Calculated properties

A self-trapped hole polaron in BiIn<sub>2</sub>GaS<sub>6</sub> [P2<sub>1</sub>/m, monoclinic] was studied in r²SCAN+rVV10 (remark: no self-trapped carrier was found), where its self-trapping energy equals 0.00 eV.

F on S's site in Y2ZnS4 [Pnma] (site 4c at 0.07 0.25 0.74, in the growth that favours it most) was studied in r²SCAN with HSE06 band edges, where its formation energy at the VBM for charge state +1 equals -0.99 eV, its formation energy at the VBM for charge state 0 equals 2.16 eV, its formation energy at the VBM for charge state -1 equals 4.84 eV, its formation energy at the VBM for charge state -2 equals 8.32 eV and its formation energy at the VBM for charge state -3 equals 12.20 eV.

Within r²SCAN+rVV10 with HSE06 band edges, antisite Sn on the Cd sublattice (Sn<sub>Cd</sub>) in Ag<sub>2</sub>CdSnS<sub>4</sub> [Pc, monoclinic] (optimal growth conditions for forming the defect) (remark: further charges may be stable) is found to have a formation energy ΔE<sub>f</sub> with the Fermi level at the center of the bandgap of 0.97 eV.

A F dopant on a S site (F<sub>S</sub>) in Rb<sub>2</sub>SrThS<sub>4</sub> [P2/m, monoclinic] (Wyckoff site 2m, x = 0.26, y = 0, z = 0.7) was studied in r²SCAN+rVV10 with HSE06 band edges (remark: further charges may be stable), where its unpaired electron count at charge +1 equals 0.00 and its unpaired electron count at charge 0 equals 1.